DFT results

SnS-type single-layer PbSnSSe (top sublayer Sn + Se, bottom sublayer Pb + S), in a form with no polar shift, on the polar form's lattice
functional: r²SCAN
remark: not checked against measurements
total-energy difference E − E(polar): 21.32 meV per 4-atom cell